{"compound": "InGaZnO₄ in the R3m structure with 11.1% V occupancy of the Ga positions (dopant density 1.4×10²¹ cm⁻³)", "system": "crystalline, separate Ga and Zn layers, periodic dopants (q = 0, site sym. m), undoped r2SCAN cell, w/o SOC", "method": "LAK on r2SCAN geometries", "remark": "not checked against measurements; another form is close in energy, and other methods may prefer it", "mean energy of the second-lowest minority-spin V d level in the conduction band (above the valence band edge) [eV]": 5.40, "bottom of the second-lowest minority-spin V d level in the conduction band (above the valence band edge) [eV]": 5.25, "top of the second-lowest minority-spin V d level in the conduction band (above the valence band edge) [eV]": 5.64, "filling of the second-lowest minority-spin V d level in the conduction band [%]": 0.0, "share on V of the second-lowest minority-spin V d level in the conduction band [%]": 62}
{"compound": "β-Ga₂O₃:V (C2/m, [V] = 6.3×10²⁰ cm⁻³, on 1.67% of Ga sites)", "system": "charge-neutral periodic doping, site bonded to 6 oxygen atoms, cell fixed to the undoped r2SCAN lattice, no spin-orbit interaction", "method": "r2SCAN", "remark": "not checked against measurements", "mean energy of the second-lowest minority-spin V d level in the conduction band (above the valence band edge) [eV]": 5.71, "bottom of the second-lowest minority-spin V d level in the conduction band (above the valence band edge) [eV]": 5.37, "top of the second-lowest minority-spin V d level in the conduction band (above the valence band edge) [eV]": 6.80, "filling of the second-lowest minority-spin V d level in the conduction band [%]": 0.0, "share on V of the second-lowest minority-spin V d level in the conduction band [%]": 53}